First-principles data

With DFT (PBE), we obtain for the orthorhombic AgAlCu(010) surface (#44) (d_slab = 4.8 Å) (remark: doubtful: it includes the strain energy of another functional's geometry) a surface formation energy of 1.42 J/m². Calculations on a Se-on-N substitution (Se_N) (next to 6 Ti) in orthorhombic Hf₂N₅Ti₃ (#71) (with 10% selenium) with r2SCAN meta-GGA yield a lattice constant a of 3.164 angstrom, a lattice constant b of 4.469 angstrom, a cell parameter along the c axis of 15.80 angstrom, a mean dopant–neighbour distance over the 6 closest atoms of 2.483 angstrom and a change in cell volume per atom of 7.314 %. Measurements on As2Se3 (amorphous) find a density of 4.62 g/cm³ (290 K). Calculations on rhombohedral As₂Se₃ (#166) with PBE+D3(BJ) yield a lattice constant a of 3.773 angstrom, a cell parameter along the c axis of 27.18 angstrom, a D_calc of 5.751 g cm⁻³, a nearest-neighbor distance averaged over all atoms of 2.659 angstrom and a mean interlayer spacing ⟨d⟩ of 9.060 angstrom. With HSE06 hybrid DFT, we obtain for the trigonal Al₃AsP₂(112̄0) surface (#156) (d_slab = 7.8 Å) a computed direct band gap of 2.144 eV. With r2SCAN meta-GGA, we obtain for the tetragonal CoMo(101) surface (#123) (d_slab = 17.0 Å) a WF of 5.07 eV. With PET-MAD-S 1.6 (machine-learned potential), we obtain for a neutral Ge-on-Si antisite in SiGe7 (Cm) (32-atom cell, Si-rich) an E_f of -0.03 eV. Calculations on an As-on-Se substitution (As_Se) (next to 3 Bi and 3 Sb) in monoclinic BiSb₃Se₃Te₃ (#8) (on 1 of 9 sublattice sites) with PBE+D3(BJ) yield a lattice constant a of 7.211 angstrom, a lattice constant b of 4.151 angstrom, a cell parameter along the c axis of 19.47 angstrom, a mean dopant–neighbour distance over the 6 closest atoms of 2.952 angstrom and a change in cell volume per atom of -1.087 %. With DFT (PBEsol), we obtain for a neutral vacant B site (Va_B) (site 3 of 4) in monoclinic B₈CrW (#12) (30-atom supercell, referenced to the pure elements) (remark: doubtful: it includes the strain energy of another functional's geometry) an E_f of 2.97 eV. Calculations on a neutral Sn-on-Ge antisite (next to 4 Si) in SnGe5Si2 (P3m1) (32-atom cell) with DFT (PBEsol) yield a DOS near EF (about ±0.4 eV) of 0.101 states/eV per atom. Calculations on the rhombohedral Ag₂BiInLi₄(112̄0) surface (#160) (d_slab = 9.3 Å) with RPBE yield a DOS near EF (about ±0.2 eV) of 0.348 states/eV per atom. Calculations on the cubic As₂Pd(001) surface (#205) (d_slab = 12.2 Å) with DFT (PBE) yield a DOS near EF (about ±0.2 eV) of 0.313 states/eV per atom. Calculations on a neutral vacant Ge site (Va_Ge) (site 1 of 4) in trigonal CGe₂Si₃ (#156) (36-atom supercell, referenced to the pure elements) with DFT (PBE) (remark: doubtful) yield an E_f of 1.16 eV. With WC, we obtain for a Cl-on-N substitution (Cl_N) in tetragonal CN₂Zr₃ (#139) (on 1 of 10 sublattice sites) (remark: doubtful: it includes the strain energy of another functional's geometry) a substitutional energy of 3.59 eV. With DFT (PBEsol), we obtain for the (010) surface of TaNbB2 (Amm2) (6.5 Å film) a nearest-neighbor distance averaged over all atoms of 2.063 angstrom, a film thickness measured between the outermost atomic centers of 4.803 angstrom and a minimum interatomic distance of 1.779 angstrom. With r2SCAN meta-GGA, we obtain for monoclinic S₇SeSn₃Ti (#8) a lattice constant a of 12.56 angstrom, a lattice constant b of 7.452 angstrom and a cell parameter along the c axis of 7.242 angstrom. Calculations on a neutral Se interstitial (Seᵢ) in monoclinic Cd₅MgS₃Se₃ (#6) (24 atoms per supercell) with HSE06@PBE yield a computed max. energy gap near EF of 1.488 eV and a computed energy of the lowest unoccupied state relative to the highest occupied state of 1.488 eV.